Computed values

| formula | space group | case | theory | remark | result |
|---|---|---|---|---|---|
| trigonal Nb₁₀Ge₇ | P-31m | - | r2SCAN+rVV10 | - | N(E) within ~0.4 eV of EF 0.490 states/eV per atom |
| trigonal SnHgS | P3m1 | (11-20) surface, 3.9 Å thick film | PBEsol | doubtful: the reference from which the result counts may be unsound | surface energy γ 0.27 J/m^2 |
| rhombohedral BiRb₃F₆ | R3 | - | HSE06 | - | lattice parameter a 6.834 Å; unit-cell parameter c 16.91 Å |
| rhombohedral InYSe₃ | R3m | 2D form, 1-layer-thick film | r2SCAN+D3(BJ) | - | cleavage energy Ecl 0.40 J/m^2 |
| In₂SSeTe | - | neutral indium vacancy defect (5-fold site) in a sheet, 35-atom cell, μi = μi(pure element) | r2SCAN+rVV10+SOC | doubtful: it includes the strain energy of another functional's geometry | E_form 1.44 eV |
| orthorhombic ordered Ta₀.₂₅Nb₀.₇₅Mo | Pmmm | molybdenum-site lead (next to 4 Nb and 4 Ta), 1 out of 16 | r2SCAN+SOC | - | energy of substitution 1.62 eV |
| tetragonal SnZn₂MgSe₄ | I-42m | - | PBEsol | - | formation energy from the elements -0.60 eV atom⁻¹ |
| monoclinic Ge₅Si₂ | Cm | neutral germanium vacancy defect (site 7 of 10), supercell of 42 atoms | r2SCAN | doubtful: the moment doesn't fit the electron count, so bands are partly filled on this k-mesh | net magnetic moment of the simulation cell (spin only) 1 μB; highest spin moment of any atom 0.165 μB |